| Compound | Symmetry | Case | Theory | Remark | E_surf [J/m²] | measured |
|---|---|---|---|---|---|---|
| PbZnS2 | Cm, No. 8 | (010) surface, 7.6 Å slab | DFT (PBEsol) | doubtful: the cells may differ in a second way, such as a distortion that only some of them made, so their differences needn't come from the stated change | -0.01 | - |
| NbFeCoSi | F-43m, No. 216 | (110) surface, 6.2 Å slab | DFT-LDA | doubtful: it includes the strain energy of another functional's geometry | 2.37 | - |
| magnesium metagermanate | C2/m, No. 12 | (001) surface, 18.7 Å slab | DFT (PBEsol) | - | 0.69 | - |
| CoPd | P-6m2, No. 187 | (11-20) surface, 5.3 Å slab | DFT (PBEsol) | - | 2.13 | - |
| In5N2P3 | R3m, No. 160 | (11-20) surface, 7.8 Å slab | MACE-MPA-0 (machine-learned potential) | - | 0.45 | - |
| aluminum nitride | - | (10-10) surface, 8.1 Å slab | r2SCAN+D3(BJ) | doubtful: it includes the strain energy of another functional's geometry | 2.62 | - |
| layered LiMoO2 | R-3m, No. 166 | (11-20) surface, 5.5 Å slab | DFT (PBEsol) | - | 1.55 | - |
| PbSn | Pmma, No. 51 | (100) surface, 11.9 Å slab | DFT (PBEsol) | - | 0.52 | - |
| chalcopyrite cadmium germanium phosphide | - | (110) surface, 4.0 Å slab | PET-OMat-S (machine-learned potential) | - | 0.50 | - |
| ordered W0.5Mo0.5Si2 | Cmmm, No. 65 | (100) surface, 6.7 Å slab | r2SCAN meta-GGA | - | 2.36 | - |
| FeNiB2 | P21/m, No. 11 | (010) surface, 9.1 Å slab | DFT (PBEsol) | doubtful | 3.31 | - |
| hexagonal cadmium telluride | - | (11-20) surface, 9.4 Å slab | DFT (PBEsol) | doubtful: it includes the strain energy of another functional's geometry | 0.24 | - |
| ordered CdS0.5Se0.5 | R-3m, No. 166 | (11-20) surface, 6.0 Å slab | optB86b-vdW | doubtful: it includes the strain energy of another functional's geometry | 0.84 | - |
| zinc telluride | - | (110) surface, 10.9 Å slab | bond-order (force field) | - | 0.74 | surface energy = 0.56 J/m² ((110) face, fracture energy, fracture experiments) |
| monoclinic copper germanium sulfide | - | (010) surface, 11.1 Å slab | DFT-LDA | doubtful: it includes the strain energy of another functional's geometry | 0.63 | - |
| hcp Zn | P63/mmc | (0001) surface, 21.6 Å film | PET-OMat-S (machine-learned potential) | - | 0.41 | surface energy = 0.575 J/m² (hcp, single crystal, (0001) face, cleavage) |
| rock-salt PbSe | Fm-3m | (001) surface, 15.3 Å film | SCAN | doubtful: it includes the strain energy of another functional's geometry | 0.25 | - |
| TiGe2O6 | C2, No. 5 | (001) surface, 5.8 Å slab | MACE-MPA-0+D3(BJ) (machine-learned potential) | - | 1.49 | - |
| Fe3Co2Ni | Cmmm, No. 65 | (010) surface, 11.7 Å slab | DFT (PBE) | - | 2.31 | - |
| AgCu3O2 | R-3m, No. 166 | (0001) surface, 9.2 Å slab | DFT (PBE) | - | 0.18 | - |
| ordered Ga0.5Al0.5Sb | R3m, No. 160 | (11-20) surface, 6.6 Å slab | PET-OMat-S (machine-learned potential) | - | 0.51 | - |
| C40 NbSi2 | P6222 | (0001) surface, 4.4 Å film | DFT (PBE) | doubtful: it includes the strain energy of another functional's geometry | 2.19 | - |
| WMoN | R3m, No. 160 | (11-20) surface, 4.3 Å slab | PET-MAD-S 1.6 (machine-learned potential) | - | 3.18 | - |
| GeSiN2O | Cc, No. 9 | (010) surface, 8.5 Å slab | DFT (PBEsol) | doubtful: it includes the strain energy of another functional's geometry | 1.89 | - |